Computed values

Within harmonic transition-state theory on rev-vdW-DF2, the reaction cyclo[C(CHCH)CHCHCHCHCH]* → cyclo[C(CHCH)CCHCHCHCH]* + H* on Ru(10-15) (remark: this method missed its lab check on barriers) is found to have a log10(k$_{1}$/s⁻¹), forward step, T = 200 °C of 6.7, a log10(k$_{1}$/s⁻¹), forward step, T = 300 °C of 7.9, a log10(k$_{1}$/s⁻¹), forward step, T = 400 °C of 8.7 and a log10 of the reverse rate constant in s⁻¹ at 300 °C, per site at unit coverages of 5.5. SiCl$_{2}$* → SiCl* + Cl* on Mo(110) precovered with 14.3 Si/nm² (slab cell with a surface area of 1.12 nm²) was studied in harmonic transition-state theory on r2SCAN+rVV10//rev-vdW-DF2 (remark: the same calculation in rev-vdW-DF2 missed its lab check on clean surfaces' barriers; the surface itself rearranges; the layer rearranges into a higher form than its reference, and a lower one may exist), where its log10(k$_{1}$/s⁻¹), forward step, T = 200 °C equals 6.0, its log10(k$_{1}$/s⁻¹), forward step, T = 300 °C equals 7.2 and its log10(k$_{1}$/s⁻¹), forward step, T = 400 °C equals 8.0.